Computed values

| crystal | case | functional | remark | result |
|---|---|---|---|---|
| a parallel bilayer of MoS2 sliding from AbA BcB to AbA CaC stacking | at -4% biaxial strain, sites lettered from the bottom, anions in capitals | LDA | not checked against measurements | cell parameter a (kept at the isolated-layer value, including the applied strain) 2.996 Å; change in the electrostatic potential offset (upper vacuum plateau minus lower) 125.6 mV; 2D ferroelectric polarization (half the magnitude of the out-of-plane dipole change per area on switching) 0.556 pC/m; barrier height along the sliding path 15.80 meV per unit cell; sliding barrier per area ΔE/A 2.033 meV/Å²; interlayer shear strength 603 MPa |
| 5-layer stack of WS2 in AbA CaC AbA CaC AcA stacking | sites lettered from the bottom, anions in capitals | optB86b-vdW | not checked against measurements | cell parameter a (kept at the isolated-layer value) 3.168 Å; binding energy per interface between layers 25.18 meV/Å²; electrostatic potential step Δφ across the slab (vacuum above minus below) 57.4 mV; 2D polarization P<sub>z</sub> (+z upward, normal to the layers) 0.508 pC/m |
| a bilayer of α-In2Se3 (fourfold side up) on α-In2Se3 (fourfold side down) sliding from AbBcA BaCcB to AbBcA CbAaC stacking | under a vertical pressure of 1 GPa, sites lettered from the bottom, anions in capitals | rev-vdW-DF2 | not checked against measurements; a layer's own planes slip at some shifts, so it may keep its form only by symmetry | cell parameter a (kept at the isolated-layer value) 4.057 Å; change in the electrostatic potential offset (upper vacuum plateau minus lower) -83.5 mV; 2D ferroelectric polarization (half the magnitude of the out-of-plane dipole change per area on switching) 0.370 pC/m |
| a 5-layer stack of WSe2 in AbA CaC AbA BcB CaC stacking | sites lettered from the bottom, anions in capitals | r2SCAN+rVV10 | - | cell parameter a (kept at the isolated-layer value) 3.303 Å; electrostatic potential step Δφ across the slab (vacuum above minus below) -98.3 mV; 2D polarization P<sub>z</sub> (+z upward, normal to the layers) -0.870 pC/m |
| a parallel bilayer of BN sliding from Ab Bc to Ab Ca stacking | under a vertical pressure of 8 GPa, sites lettered from the bottom, anions in capitals | rev-vdW-DF2 | not checked against measurements | cell parameter a (kept at the isolated-layer value) 2.509 Å; change in the electrostatic potential offset (upper vacuum plateau minus lower) -661.1 mV; 2D ferroelectric polarization (half the magnitude of the out-of-plane dipole change per area on switching) 2.927 pC/m; single-layer 2D elastic constant C<sub>11</sub> 290.0 N/m; single-layer 2D elastic constant C<sub>12</sub> 63.8 N/m |
| a 6-layer stack of MoSe2 in AbA BcB AbA BcB AbA BcB stacking | sites lettered from the bottom, anions in capitals | r2SCAN+rVV10 | - | cell parameter a (kept at the isolated-layer value) 3.302 Å; electrostatic potential step Δφ across the slab (vacuum above minus below) -48.9 mV; 2D polarization P<sub>z</sub> (+z upward, normal to the layers) -0.433 pC/m |
| 4-layer stack of H-MoTe2 in AbA CaC AbA BaB stacking | sites lettered from the bottom, anions in capitals | LDA | not checked against measurements | cell parameter a (kept at the isolated-layer value) 3.465 Å; electrostatic potential step Δφ across the slab (vacuum above minus below) 0.1 mV; 2D polarization P<sub>z</sub> (+z upward, normal to the layers) 0.001 pC/m |
| vertical heterostructure of WS<sub>2</sub>, MoS<sub>2</sub> and WS<sub>2</sub> monolayers stacked AbA CaC AcA from the bottom up | sites lettered from the bottom, anions in capitals, strained to a common lattice | rev-vdW-DF2 | not checked against measurements | unit-cell parameter 3.168 Å; binding energy per interface between layers 22.66 meV/Å²; electrostatic potential step Δφ across the slab (vacuum above minus below) 61.0 mV; 2D polarization P<sub>z</sub> (+z upward, normal to the layers) 0.540 pC/m |
| a stack of α-In2Se3-type In2S3 (fourfold side down), α-In2Se3-type In2S3 (fourfold side up) and α-In2Se3-type In2S3 (fourfold side down) (bottom to top) in AbBcA BaCcB CaAbC stacking | sites lettered from the bottom, anions in capitals | rev-vdW-DF2 | not checked against measurements | cell parameter a (kept at the isolated-layer value) 3.891 Å; binding energy per interface between layers 16.19 meV/Å²; electrostatic potential step Δφ across the slab (vacuum above minus below) -1416.2 mV; 2D polarization P<sub>z</sub> (+z upward, normal to the layers) -12.539 pC/m |